{"compound": "shcherbinaite (vanadium(V) oxide)", "system": "Li interstitial, under the most favorable growth conditions for the defect", "method": "r2SCAN+rVV10 with HSE06 band edges", "remark": "further charges may be stable", "formation energy ΔEf with the Fermi level at the center of the bandgap [eV]": -0.60}
{"compound": "SrCa(CO3)2", "space_group": "Pmc21, #26", "system": "Li dopant on a Ca site, under the most favorable growth conditions for the defect", "method": "r2SCAN with HSE06 band edges", "remark": "further charges may be stable", "formation energy ΔEf with the Fermi level at the center of the bandgap [eV]": -0.58}
{"compound": "Sr2Ti3O8", "space_group": "C2/m, #12", "system": "Cr dopant on a Ti site, Wyckoff position 4h (0, 0.27, 0.5), at the chemical potential limit most favourable to the defect", "method": "r2SCAN with HSE06 band edges", "formation energy ΔEf with the Fermi level at the center of the bandgap [eV]": 0.49}
{"compound": "Y3Ga5O12", "space_group": "Ia-3d", "system": "Sm on Y's site, in the growth that favours it most", "method": "r2SCAN with HSE06 band edges", "formation energy ΔEf with the Fermi level at the center of the bandgap [eV]": 0.10}
{"compound": "stannite copper cadmium tin selenide", "space_group": "I-42m, #121", "system": "Cu vacancy defect, under the most favorable growth conditions for the defect", "method": "r2SCAN with HSE06 band edges", "formation energy ΔEf with the Fermi level at the center of the bandgap [eV]": 0.38}
{"compound": "tetragonal perovskite strontium stannate", "system": "Sr self-interstitial, under the most favorable growth conditions for the defect", "method": "r2SCAN with HSE06 band edges", "remark": "further charges may be stable", "formation energy ΔEf with the Fermi level at the center of the bandgap [eV]": 4.26}
{"compound": "MgSiAsP", "space_group": "Cc, #9", "system": "P antisite on the As site, under the most favorable growth conditions for the defect", "method": "r2SCAN with HSE06 band edges", "formation energy ΔEf with the Fermi level at the center of the bandgap [eV]": 0.02}
{"compound": "3C-SiC", "space_group": "F-43m", "system": "F on C's site, in the growth that favours it most", "method": "r2SCAN with HSE06 band edges", "remark": "further charges may be stable", "formation energy ΔEf with the Fermi level at the center of the bandgap [eV]": 3.83}
{"compound": "Mg2ZnO3", "space_group": "Cmc21", "system": "O vacancy, site 4a at 0 0.33 0.89, in the growth that favours it most", "method": "r2SCAN with HSE06 band edges", "remark": "further charges may be stable", "formation energy ΔEf with the Fermi level at the center of the bandgap [eV]": 1.76}
{"compound": "barium telluride", "space_group": "P63/mmc, #194", "system": "Ba self-interstitial, under the most favorable growth conditions for the defect", "method": "r2SCAN+rVV10 with HSE06 band edges", "formation energy ΔEf with the Fermi level at the center of the bandgap [eV]": 1.26}
{"compound": "Ba3Si2B6O16", "space_group": "P-1, #2", "system": "B vacancy defect, Wyckoff 2i, x = 0.48, y = 0.09, z = 0.25, growth conditions giving the defect its lowest formation energy", "method": "r2SCAN with HSE06 band edges", "remark": "further charges may be stable", "formation energy ΔEf with the Fermi level at the center of the bandgap [eV]": 1.61}
{"compound": "ordered Cd0.5Zn0.5S", "space_group": "Pna21, #33", "system": "Cd vacancy defect, under the most favorable growth conditions for the defect", "method": "r2SCAN with HSE06 band edges", "remark": "further charges may be stable", "formation energy ΔEf with the Fermi level at the center of the bandgap [eV]": 1.79}